HSEsol predicts that the (010) surface of Ir5Pt (Cmmm) (5.8 Å film) (remark: doubtful: it includes the strain energy of another functional's geometry) has a surface energy σ of 3.8 J m-2.
rVV10 predicts that oxygen-site sulfur (SO) (site 1 of 2) in monoclinic CrO₂F₂ (P2₁/c, No. 14) (substituted fraction x = 1/16) (remark: doubtful: a label or description may not fit the structure that was computed) has a calculated largest gap near E_F of 1.270 eV and a calculated E_LUMO − E_HOMO of 1.270 eV.
r²SCAN+rVV10 predicts that a sheet of CrClBr2 (C2/m) (1 layer) has a magnetic moment per atom of 0.8 μB per atom.
HSE06 predicts that a (010)-oriented monoclinic Sn₆SSe₅ surface (C2/m, No. 12) (6.3 Å slab) has a calculated band gap of 0.0 eV.
HSE06 predicts that monoclinic nickel indium tin antimonide Ni₆In₂SnSb (P2, No. 3) has a density of electronic states g(E) within roughly 0.4 eV on either side of the Fermi level of 0.387 states/eV per atom.
PBEsol gives niobium-site tungsten (WNb) in tetragonal HfNbMn₂ intermetallic (P4/mmm, No. 123) (substituted fraction x = 1/8) a substitution energy of 0.0 eV.
r2SCAN predicts that a neutral platinum vacancy defect (VPt) (site 2 of 3) in tetragonal Ca₂Pt₄Zn₃Ga intermetallic (P4̄m2, No. 115) (supercell size: 30 atoms) has a density of electronic states g(E) within roughly 0.4 eV on either side of the Fermi level of 0.335 states/eV per atom.
r2SCAN predicts that germanium-site gallium (GaGe) in cubic In₂Ge₂O₇ (substituted fraction x = 1/8) has a cell length a of 9.761 Å, an average distance from the dopant site to its 6 nearest neighbors of 1.961 Å and a change in average atomic volume of 0.692 %.
r²SCAN+rVV10 predicts that a (010)-oriented orthorhombic manganese iron boride MnFeB₂ surface (Amm2, No. 38) (8.7 Å slab) has a surface energy σ of 3.6 J m-2.
r2SCAN gives P substituting for S (site 2 of 3) in K3HWOS4 (Pmn21) (1 in 16) a substitution energy of 2.8 eV.
LDA gives a (010)-oriented orthorhombic CsH₂I surface (Pmmn, No. 59) (11.1 Å slab) a calculated minimum direct band gap of 3.723 eV.
r2SCAN gives a neutral Ni interstitial in Y8Ni (P-62m) (27-atom cell, Ni-rich) an energy of formation of -0.6 eV.
PBEsol gives tetragonal HfTa₃ intermetallic (P4/mmm, No. 123) a calculated band gap of 0.0 eV.
SG4 predicts that a (101̄0) slab of hexagonal HfNiGa intermetallic (P6̄2m, No. 189) (11.8 Å slab) has a WF of 3.9 eV.
PET-MAD-S 1.6 (machine-learned potential) gives trigonal GaRbPH (P3m1, No. 156) a compression modulus of 41 GPa.
r2SCAN predicts that a neutral arsenic self-interstitial (Asᵢ) in orthorhombic magnesium ruthenium arsenide MgRuAs (Pnma, No. 62) (24-atom supercell, elemental reference states) has an energy of formation of 3.0 eV.
PET-OMAD-S (machine-learned potential) gives hexagonal SrAu₃Zn₂ intermetallic (P6/mmm, No. 191) an elastic stiffness constant C44 of 36.70 GPa and a VRH Poisson's ratio of 0.354.
r2SCAN predicts that a (100)-oriented TlSe-type GaInSe₂ surface (I4/mcm, No. 140) (12.1 Å slab) has a calculated band gap of 0.0 eV.
PET-OMat-S (machine-learned potential) predicts that a neutral iron vacancy defect (VFe) (site 1 of 3) in rhombohedral ScHf₂Fe₉ intermetallic (R3̄m, No. 166) (36-atom supercell, elemental reference states) has an energy of formation of 2.5 eV.
HSE06 predicts that potassium-site silver (AgK) in monoclinic potassium copper bismuth sulfide KCuBi₂S₄ (P2₁, No. 4) (substituted fraction x = 1/4) has a calculated largest gap near E_F of 1.510 eV and a calculated E_LUMO − E_HOMO of 1.510 eV.
optB88-vdW gives titanium-site silver (AgTi) in gamma-AlTi (P4/mmm, No. 123) (substituted fraction x = 1/16) (remark: doubtful: it includes the strain energy of another functional's geometry) a substitution energy of 1.2 eV.
HSE06 gives a neutral Pt vacancy (next to 4 Pt and 8 Ti) in Ti5Pt3 (Cmmm) (32-atom cell) a density of electronic states g(E) within roughly 0.4 eV on either side of the Fermi level of 0.846 states/eV per atom.
r²SCAN0 predicts that a neutral Zr vacancy in Zr2Br3Cl3 (P-62m) (24-atom cell) has a calculated largest gap near E_F of 2.419 eV and a calculated E_LUMO − E_HOMO of 2.419 eV.
r²SCAN+D3(BJ) predicts that sulfur-site tellurium (Te_S) (site 2 of 8) in trigonal molybdenum vanadium tin sulfide MoVSn₂S₈ (P3m1, No. 156) (substituted fraction x = 1/32) has a substitution energy of 1.4 eV.
PET-OMat-S (machine-learned potential) predicts that niobium-site tin (SnNb) in cubic TiNb₂Mo intermetallic (Fm3̄m, No. 225) (substituted fraction x = 1/32) has a substitution energy of -0.7 eV.
PET-OMAD-S (machine-learned potential) gives a neutral In interstitial in Y3Pt2AgIn3 (P31m) (27-atom cell, from the pure elements) an energy of formation of 2.6 eV.
HSE06 predicts that a (11-20) film of YCuP (about 8 Å thick (on the ordered crystal's own axes), with Au for the outermost Cu) has a calculated band gap of 0.0 eV.
r2SCAN gives a (0001) slab of NbAu₄ intermetallic (parent-cubic {111} orientation, thickness of about 12 Å, with replacement of the outermost gold by silver) a calculated band gap of 0.0 eV.
HISS gives a (100)-oriented monoclinic Sc₅GeS₅ surface (C2/m, No. 12) (11.0 Å slab) a WF of 3.4 eV.
r²SCAN-L gives tantalum-site rhenium (ReTa) in L12 Rh₃Ta (substituted fraction x = 1/8) (remark: doubtful: it includes the strain energy of another functional's geometry) a substitution energy of 2.2 eV.
PBEsol predicts that the (100) surface of Ga3NAsSb (Imm2) (7.5 Å film) has a surface energy σ of 0.4 J m-2.
vdW-DF-cx gives aluminum-site germanium (GeAl) (site 2 of 3) in tetragonal Ru₇CuAl₆ intermetallic (P4/mmm, No. 123) (16.7% Ge-doped) a density of electronic states g(E) within roughly 0.4 eV on either side of the Fermi level of 0.833 states/eV per atom.